First-principles data

An O atom (neighbours Ga at 1.89 Å (which has 5 O), In at 2.07 Å (6 O), In at 2.28 Å (6 O), In at 2.52 Å (6 O)) in glassy InGaZnO4 (sample 1, generated by quenching, no defect introduced) was studied in DFT (r2SCAN) (remark: not checked against measurements; a learned potential made the glass), where its initial-state O 1s binding-energy shift (relative to its element's mean in the defect-free film) equals -0.37 eV.

The reaction Mo(cht)(CO)3 → Mo(cht)(CO)2* + CO (Mo(cht)(CO)3 = tricarbonyl(cycloheptatriene)molybdenum) on amorphous Al2O3 with 7.2 OH per nm² (1.11 nm² cell, gas at 10 Pa) was studied in transition-state theory on rev-vdW-DF2//r2SCAN+rVV10 (remark: not checked against measurements; one patch of a glass that a learned potential made; the slab has a lower form), where its Arrhenius activation energy of desorption of the gaseous product (250 °C) equals 0.18 eV and its log10 of the rate constant of desorption of the gaseous product in s⁻¹ (250 °C) equals 12.6.

Within r2SCAN+rVV10, the reaction C2H5* → H* + C2H4(g) (β-hydride elimination; the group's β H atom goes to a surface Ge atom that is two bonds from its site) at the two atoms of one dimer (Ge-C2H5 and Ge-H) on otherwise clean Ge(001)-2×1 (2.56 nm² cell) is found to have a length of the new H-Ge bond in the product of 1.55 Å.

Within r2SCAN with HSE06 band edges, arsenic replacing nitrogen in disilicon dinitride oxide (Si2ON2) (space group Cmc21) (remark: a further charge may be stable) is found to have a highest stable charge of 2 e and a lowest stable charge of -2 e.

Within RPBE//rev-vdW-DF2, SiH2I2(ads) → SiHI2(ads) + H(ads) on Ni-terminated δ-Ni2Si(100) (axes b < a < c) (remark: not checked against measurements; an adsorbate has partly split) is found to have a reaction energy (each species adsorbed separately) of -0.38 eV.

The etch step (*Si)2(*SiH)GeF + HF(g) + H2O(g) → (*Si)2GeF2 + *SiH2 + H2O(g) (HF breaking the Ge-Si dimer bond, with H2O as the proton's relay) on Si0.5Ge0.5(100)-(2×1) slab with every dimer atom bonded to a single H (one Ge at the site coordinated before the step to F at 1.76 Å and Si at 2.40, 2.41 and 2.45 Å, 1.22 nm² simulation cell) was studied in ωB97M-V//r2SCAN+rVV10 (remark: not checked against measurements; one random arrangement of the alloy), where its co-adsorption energy of both molecules before reaction (negative if bound) equals -0.92 eV, its reaction energy (from the separated reactants to the separated products) equals -0.80 eV, its reaction energy (from the separated reactants to the adsorbed products, before desorption) equals -1.11 eV and its desorption energy of the gaseous product equals 0.31 eV.

The etch step (*O)SiF3 + FNO(g) → *ONO + SiF4(g) (FNO breaking the last Si-O back bond; once the site has reacted with 2 HF) on amorphous SiO2 surface bearing 4.1 OH per square nanometer (scission of the 1.60 Å bond at the Si with starting bonds Si-F 1.56, 1.57, 1.57 Å and Si-O 1.60 Å, in-plane cell area 1.45 nm²) was studied in r2SCAN+rVV10 (remark: one patch of a glass that a learned potential made; one site of one small amorphous model; the surface is metastable, as it has a lower form), where its calculated gap of the thin slab with its surface states (before the step) equals 6.43 eV and its calculated gap of the thin slab with its surface states (after the step, with any gaseous product gone) equals 3.52 eV.

Within ωB97M-V//r2SCAN+rVV10, the reaction Hf* + F* + Hhfac(g) → Hf(hfac)* + HF(g) at a top Hf atom (originally bonded to 6 F) on amorphous HfOF2 (1.39 nm² cell) (remark: not checked against measurements; a state may be metastable; one site of one small amorphous model) is found to have a reaction energy of the ligand's uptake of -0.39 eV.

Within DFT (r2SCAN), an added nitrogen atom in amorphous TiSi (in one cell, at the most stable site, with nearby atoms Si 1.85, Ti 2.08, Ti 2.09, Ti 2.10, Ti 2.14, Ti 2.16 Å away, without zero-point energy) (remark: not checked against measurements; a learned potential made the glass) is found to have a solution energy at the most stable site (per atom, from N2 gas) of -2.38 eV.

Within ωB97M-V//ωB97X-D3(BJ), the reactant complex of the gas-phase reaction Hf(N(CH3)2)3Cp + HOSiH2OSiH2OH → Hf(OSiH2OSiH2OH)(N(CH3)2)3 + CpH (singlet; path: proton relay through the neighboring OH; second reactant: a molecular model of a pair of neighbouring silanols; surface modeled: silica) (remark: not checked against measurements) is found to have an enthalpy at 298 K relative to the separated reactants of -84.1 kJ/mol.

Al adatom on freestanding h-BN monolayer with one missing hexagonal ring (six atoms) (adsorbed state, relaxed) was studied in r2SCAN+rVV10, where its Bader charge of Al equals 1.64 e, its Hirshfeld moment of Al equals 0.20 μB, its net spin moment equals 1 μB, its shortest Al-N distance equals 1.82 Å and its shortest Al-B distance equals 2.22 Å.

t-HfO2 (space group P42/nmc) with 12.5% Ce placed in adjacent cation planes in turn, the planes perpendicular to b of the polar phase (no applied stress or strain, modeled with a Hf28Ce4O64 cell) was studied in hybrid DFT (HSE06) (remark: the same calculation in r2SCAN+rVV10 missed its lab check; functionals disagree widely), where its mean static permittivity (at fixed strain) equals 85.3, its lowest principal static permittivity (at fixed strain) equals 20.3, its middle principal static permittivity (at fixed strain) equals 111.8 and its highest principal static permittivity (at fixed strain) equals 123.8.

a single Rh adatom at a B step (with a triangular microfacet), with Ta in every second site of its edge, of Rh(111) was studied in transition-state theory on r2SCAN+rVV10 with PBEsol's prefactor (remark: this method missed its lab check on barriers; the slab's magnetism may be an artefact; the added element's arrangement is assumed), where its rate per path of hopping on the terrace (25 °C) equals 8.4e+08 s⁻¹, its rate per path of hopping on the terrace (100 °C) equals 4.1e+09 s⁻¹, its rate per path of hopping on the terrace (250 °C) equals 2.5e+10 s⁻¹ and its rate per path of hopping on the terrace (400 °C) equals 7e+10 s⁻¹.

SiGe (F-43m) with Ga on 1.56% of the Si sites (3.7×10²⁰ cm⁻³) (ordered alloy, periodic array of neutral dopants, at the undoped r2SCAN lattice) was studied in DFT (r2SCAN) (remark: not checked against measurements), where its mean linear lattice strain if the cell were freed equals 0.033 %, its linear lattice strain per dopant density equals 0.89 Å³ and its calculated change in the band gap from the dopants' lattice strain alone equals 0.002 eV.

the third transition state in the aqueous cleavage of the Si-O bond of Si(NHSiH3)2(OH)-OSiH3 (a cluster model of silicon oxynitride) by HF with H3O⁺ (3 further explicit waters, etchant at 1 mol/L, its parts already together, associative path; at this point: Si-O forms) was studied in B3LYP-D4/C-PCM, where its Si-O distance (bond to the leaving group) equals 1.648 Å, its magnitude of the imaginary frequency equals 70 cm-1, its Si-O distance (forming bond) equals 2.736 Å and its angle between the forming bond and the bond to the leaving group equals 171 degrees.

Aluminum replacing gallium paired with fluorine in an interstitial position in gallium nitride (GaN) (defect charge +1, Cs point symmetry) was studied in HSE06 at r2SCAN's lattice, where its bond length F-N (at the defect) equals 1.476 Å and its bond length Al-F (at the defect) equals 1.815 Å.

a single Ru-for-Nb substitution 3.3 Å under the terminating Si plane of NbSi2(10-12) was studied in RPBE on rescaled rev-vdW-DF2 geometries (remark: the same calculation in rev-vdW-DF2 missed its lab check on pure metals), where its substitution energy (Ru taken from solid Ru, Nb returned to solid Nb) equals 0.43 eV and its segregation energy (from the like site 4.1 Å deep, negative if this site is favored) equals -0.24 eV.

the elementary step CH3CHCH2* + * → CH3CHCH* + H* on NiSi2(111) with Si termination was studied in r2SCAN+rVV10//rev-vdW-DF2 (remark: the same calculation in rev-vdW-DF2 missed its lab check), where its activation barrier from the adsorbed reactant equals 1.37 eV and its energy of the transition state relative to the gas-phase reactant equals 0.14 eV.

The removal of one surface atom as InH(g) on initially clean InP(110) after adsorption of 8.2 H atoms per nm² (in-plane supercell area: 1.47 nm2) was studied in rev-vdW-DF2//r2SCAN+rVV10 (remark: not checked against measurements; an upper bound), where its removal energy (at the easiest site found, with any ligands taken from the surface) equals 3.55 eV.

the reactant complex of the gas-phase reaction HfCpCl3 + cyclo[NHSiH2NHSiH2] → Hf(cyclo[NSiH2NHSiH2])CpCl2 + HCl (singlet; second reactant: a molecular model of a silazane ring of two Si; surface modeled: silicon nitride) was studied in ωB97X-D3(BJ) (remark: a structure keeps a stray imaginary mode), where its entropy at 298 K and 1 bar relative to the separated reactants equals -199.8 J/(mol K).

Butylamine adsorbed on clean W(110) (1.13 nm² periodic slab model) was studied in r2SCAN+rVV10, where its change in the cell's dipole moment on adsorption (positive if its positive end points outward) equals 0.71 e Å, its change in work function on adsorption equals -1.15 eV, its zero-point correction to the adsorption energy equals 0.03 eV and its harmonic entropy of adsorption (250 °C, 1 bar) equals -188 J/(mol K).

Within PBEsol + Boltzmann transport with a constant mean free path, CsCl-type LaZn (space group Pm-3m) (r2SCAN structure) (remark: not checked against measurements; the lattice has imaginary phonons at 295 K in one or more functionals) is found to have a transverse orbital magnetoresistance Δρ/ρ (averaged over three axes, with field times mean free path at 100 T nm) of 0.78 %, a transverse orbital magnetoresistance Δρ/ρ (averaged over three axes, with field times mean free path at 1000 T nm) of 18 %, a longitudinal orbital magnetoresistance Δρ/ρ (averaged over three axes, with field times mean free path at 100 T nm) of 0.33 % and a longitudinal orbital magnetoresistance Δρ/ρ (averaged over three axes, with field times mean free path at 1000 T nm) of 4.9 %.

Within r2SCAN ΔSCF on r2SCAN+rVV10 geometries, a C atom (bonded to 3 H and C) of intact adsorbed BuOH on clean Ru(0001) (0.99 nm⁻² coverage) (remark: its lab check passed, but had no case like this) is found to have a core-level C 1s binding energy (from the Fermi level, calibrated to one measured line) of 284.44 eV.

gaseous c-C4H2F4 (name: 3,3,4,4-tetrafluorocyclobutene) was studied in binary-encounter-Bethe (BEB) theory on Hartree-Fock orbitals with an ωB97M-V threshold (remark: not checked against measurements), where its electron energy at the peak of the ionization cross section equals 108 eV.

Within r2SCAN-D4/SMD//B3LYP-D4, the aqueous reaction Si(NH2)2F-NHSiH3 + H2F3⁻ (Si–N scission, SiN_x cluster model) (3 extra explicit H2O, [etchant] = 1 M, associative pathway) (remark: this method missed its lab check) is found to have a Gibbs energy of the third intermediate relative to the separated reactants (adduct, 25 °C) of -58.2 kJ/mol, a Gibbs energy of the fourth transition state relative to the separated reactants (2 H transfers, 25 °C) of -51.7 kJ/mol, a Gibbs energy of the fourth intermediate relative to the separated reactants (adduct, 25 °C) of -69.8 kJ/mol, a Gibbs energy of the fifth transition state relative to the separated reactants (2 H transfers, 25 °C) of -51.6 kJ/mol, a Gibbs energy of the fifth intermediate relative to the separated reactants (adduct, 25 °C) of -89.6 kJ/mol and a Gibbs energy of the sixth transition state relative to the separated reactants (Si-N breaks, 25 °C) of -47.3 kJ/mol.

a bilayer of WSSe (Se-W-S from the bottom) on MoSe2 midway between AbA BcB and AbA CaC stacking (site order bottom to top, uppercase = anion, coherently strained layers) was studied in HSE06-D3(BJ) on r2SCAN+rVV10 geometries (remark: not checked against measurements; sensitive to the layer spacing, which this method didn't relax), where its energy relative to AbA BcB stacking equals 25.58 meV per unit cell.

When Mo (Im-3m) is measured, the mean surface energy is 1.96 J/m² (at melting point). Within RPBE on rescaled PBEsol geometries, the (901) facet of molybdenum (Mo) (space group Im-3m) (miscut from (100), without reconstruction) (remark: not checked against measurements) is found to have a surface energy of 3.02 J/m².

An O atom (bonded to 1 In and 2 Ga; 2.91 Å from the defect) at an O vacancy (charge +2; the missing O was bonded to 1 In and 2 Ga; nearest metals Ga at 2.1 Å, In at 2.3 Å, Ga at 2.8 Å, In at 3.4 Å and Ga at 3.4 Å) in amorphous indium-gallium oxide (3:1 In:Ga) was studied in DFT (r2SCAN) (remark: not checked against measurements; a learned potential made the glass; includes a lasting rearrangement of the glass; without the cell's charged background, about 0.2 eV higher per unit of positive charge; with the core hole its sign may differ), where its initial-state O 1s binding-energy shift (relative to its element's mean in the defect-free film) equals -0.35 eV and its initial-state O 1s binding-energy shift (relative to the same atom without the defect) equals 0.30 eV.

A Si dangling bond (backed by two Si and one Ge, a model of the Pb1 centre) near the interface of SiO2 on Si0.75Ge0.25(001) strained to Si (1.0 Å into the Si0.75Ge0.25 from interface 1, total charge 0, reaction: Si-H + HF → Si-F + H2) was studied in DFT (r2SCAN) (remark: one path at one site in one model; the reactants have a lower arrangement; not checked against measurements), where its forward barrier equals 1.51 eV.

the gas-phase ion-pair formation e⁻ + AlH(SiMe3) → AlH⁻ + SiMe3⁺ + e⁻ was studied in r2SCAN-D4//ωB97X-D3(BJ) (remark: not checked against measurements), where its thermochemical threshold energy at 0 K equals 7.55 eV.

Within DFT (r2SCAN), the IDB* inversion domain boundary on (10-10) in gallium phosphide (GaP) (space group P63mc) (periodic images 30 Å apart) (remark: not checked against measurements; a shift away from the gap comes only from the repetition) is found to have a calculated band gap narrowing of -0.002 eV, a valence band edge relative to the perfect crystal's of -0.013 eV and a conduction band edge relative to the perfect crystal's of -0.010 eV.

the gas-phase reaction SbH2(OH) → SbH + H2O was studied in CCSD(T)//PBE0-D3(BJ) (remark: not checked against measurements; the products need a change of spin), where its activation enthalpy at 298 K (one step) equals 199.6 kJ/mol.